Task: estimate the r2SCAN ΔSCF on r2SCAN+rVV10 geometries result for a surface Ti atom (bonded to 5 O, and to O of the adsorbate; 2.5 Å below the adsorbate-free surface's top heavy atom) beside intact adsorbed HCOOH on chlorinated rutile TiO2(110), with 2.6 terminal Cl and 2.6 bridging Cl per nm² (coverage 0.87 per nm²) (remark: its lab check passed, but had no case like this; its calibration, in a metal, may not carry over; less sure, as electrons probably drifted into a level that the hole pulls down; less sure for a transition metal in a compound).
Answer: Ti 2p3/2 core ionization energy (relative to the vacuum level of the surface with no adsorbate, calibrated using one experimental peak) 464.52 eV